Simulation summary

| Crystal | Symmetry | System | Theory | Remark | Result |
|---|---|---|---|---|---|
| Pt2CoPdNi4Si4 | Amm2 | under biaxial strain of +0.5% in the (001) plane | DFT (r2SCAN) | - | mean density of states in a window of roughly ±0.4 eV centred on EF 0.345 states/eV per atom; energy relative to the unstrained structure 0.589 meV atom⁻¹; mean in-plane normal stress in the tension-positive convention 1.513 GPa |
| C3H9ClSi | P21/m | under 8 GPa | HSE06+D3 | - | maximum first-shell bond length around hydrogen 1.084 Å; change in cell volume -29.86 % |
| Hg4Se3Te | R3m | under biaxial strain of +2% in the (0001) plane | DFT (r2SCAN) | - | energy relative to the unstrained structure 5.899 meV atom⁻¹; mean in-plane normal stress in the tension-positive convention 1.506 GPa |
| Ca6SnSiO2 | P4/mmm | - | BLYP | doubtful: it includes the strain energy of another functional's geometry | E_f -1.6 eV atom⁻¹ |